DFT results

orthorhombic Sr2Ge [Pnma]; AMSET without the carriers' screening of phonons (r²SCAN's bands fitted to HSE06's, with spin-orbit coupling); mobility with 10¹⁹ electrons per cm³ at 600 K by AMSET: 46 cm²/(V s)